{"compound": "monoclinic LaTaO₄", "space_group": "C2/c, No. 15", "method": "r2SCAN+D3(BJ)-ATM", "remark": "doubtful: it includes the strain energy of another functional's geometry", "energy of formation [eV/atom]": -3.54}